When the P + Ta system (two neutral atoms in free space) (zero of energy at infinitely separated atoms, lowest electronic state obtained) is calculated with scalar-relativistic PBE0 (remark: not checked against measurements), the interaction energy (0.6 Å apart) is 834.9 eV, the interaction energy (0.7 Å apart) is 490.7 eV and the interaction energy (0.8 Å apart) is 304.0 eV.
When an isolated pair of neutral Ga and Tc atoms (lowest electronic state found, relative to the separate atoms) is calculated with scalar-relativistic Hartree-Fock (remark: not checked against measurements), the interaction energy (1.3 Å apart) is 43.04 eV, the interaction energy (1.4 Å apart) is 28.18 eV, the interaction energy (1.5 Å apart) is 18.50 eV, the interaction energy (1.6 Å apart) is 12.15 eV, the interaction energy (1.8 Å apart) is 5.168 eV and the interaction energy (2 Å apart) is 2.091 eV.
When the F + Te system (two neutral atoms in free space) (zero of energy at infinitely separated atoms, lowest electronic state obtained) is calculated with scalar-relativistic PBE0 (remark: not checked against measurements), the interaction energy (0.5 Å apart) is 923.4 eV, the interaction energy (0.6 Å apart) is 521.2 eV, the interaction energy (0.7 Å apart) is 313.5 eV, the interaction energy (0.8 Å apart) is 197.2 eV, the interaction energy (0.9 Å apart) is 124.1 eV and the interaction energy (1 Å apart) is 74.56 eV.
We ran scalar-relativistic r²SCAN on the Ge + Cs system (two neutral atoms in free space) (zero of energy at infinitely separated atoms, lowest electronic state obtained) (remark: not checked against measurements) and found that its interaction energy (0.7 Å apart) is 843.9 eV, its interaction energy (0.8 Å apart) is 512.6 eV, its interaction energy (0.9 Å apart) is 317.1 eV, its interaction energy (1 Å apart) is 203.7 eV, its interaction energy (1.1 Å apart) is 135.8 eV and its interaction energy (1.2 Å apart) is 92.65 eV.
We ran scalar-relativistic PBE0 on an isolated pair of neutral Ne and Kr atoms (lowest electronic state found, relative to the separate atoms) (remark: the same calculation in r2SCAN missed its lab check on noble gases' repulsion below 80 eV) and found that its interaction energy (0.15 Å apart) is 11866.7 eV, its interaction energy (0.2 Å apart) is 6942.1 eV, its interaction energy (0.25 Å apart) is 4401.5 eV, its interaction energy (0.3 Å apart) is 2893.2 eV, its interaction energy (0.35 Å apart) is 1969.7 eV and its interaction energy (0.4 Å apart) is 1387.0 eV.
When an isolated pair of neutral C and Sc atoms (lowest electronic state found, relative to the separate atoms) is calculated with scalar-relativistic Hartree-Fock (remark: not checked against measurements), the interaction energy (0.8 Å apart) is 64.46 eV, the interaction energy (0.9 Å apart) is 37.26 eV, the interaction energy (1 Å apart) is 22.37 eV, the interaction energy (1.1 Å apart) is 13.59 eV, the interaction energy (1.2 Å apart) is 8.398 eV and the interaction energy (1.3 Å apart) is 5.249 eV.
When the V + Mn system (two neutral atoms in free space) (zero of energy at infinitely separated atoms, lowest electronic state obtained) is calculated with scalar-relativistic ωB97M-V (remark: not checked against measurements), the interaction energy (0.5 Å apart) is 1048.5 eV, the interaction energy (0.6 Å apart) is 527.7 eV, the interaction energy (0.7 Å apart) is 275.7 eV, the interaction energy (0.8 Å apart) is 150.7 eV, the interaction energy (0.9 Å apart) is 85.02 eV and the interaction energy (1 Å apart) is 47.88 eV.
We ran scalar-relativistic MP2 on an isolated pair of neutral Co and Ge atoms (lowest electronic state found, relative to the separate atoms) (remark: not checked against measurements; far from CCSD(T), as second order isn't enough) and found that its interaction energy (1.2 Å apart) is 30.81 eV, its interaction energy (1.3 Å apart) is 16.78 eV, its interaction energy (1.4 Å apart) is 8.045 eV, its interaction energy (1.5 Å apart) is 2.524 eV and its interaction energy (1.6 Å apart) is -0.013 eV.